{"formula": "amorphous InGaZnO4", "case": "O atom (bonded to 2 In and 1 Ga; 3.82 Å from the defect) at interstitial H (charge -1; as H on metal; nearest metals Zn at 1.6 Å, Zn at 1.7 Å, Ga at 2.5 Å, Ga at 2.8 Å and In at 3.5 Å)", "xc": "HSE06 on r²SCAN geometries", "remark": "such values missed their lab check; a learned potential made the glass; usually not the lowest form at this charge; includes a lasting rearrangement of the glass", "nuclear quadrupole coupling constant C_Q of ¹⁷O [MHz]": 5.78}
{"formula": "a-In-Ga-O (cation ratio In:Ga = 3:1)", "case": "O atom (bonded to 4 In; 2.82 Å from the defect) at interstitial H (charge +1; as a hydroxyl; nearest metals In at 2.5 Å, In at 2.7 Å, In at 2.7 Å, In at 2.9 Å and In at 3.0 Å)", "xc": "HSE06 on r²SCAN geometries", "remark": "such values missed their lab check; a learned potential made the glass; includes a lasting rearrangement of the glass", "nuclear quadrupole coupling constant C_Q of ¹⁷O [MHz]": 2.41}